[DFT (PBEsol)] MgAl2 in P-3m1, (10-11) surface, 5.1 Å film: surface energy = 0.8 J/m2